Formula	Space group	Case	Method	Bond distance r_Al–N (bond stretched most by the load, compressive strain 0%) [angstrom]	Bond distance r_Al–N (bond stretched most by the load, compressive strain 0.8%) [angstrom]	Bond distance r_Al–N (bond stretched most by the load, compressive strain 2%) [angstrom]	Bond distance r_Al–N (bond stretched most by the load, compressive strain 4%) [angstrom]	Bond distance r_Al–N (bond stretched most by the load, compressive strain 6%) [angstrom]	Bond distance r_Al–N (bond stretched most by the load, compressive strain 8%) [angstrom]
hexagonal AlN (aluminum nitride)	P63mc	wurtzite phase, under uniaxial compressive stress in the [0001] direction	r²SCAN	1.887	1.885	1.883	1.880	1.878	1.877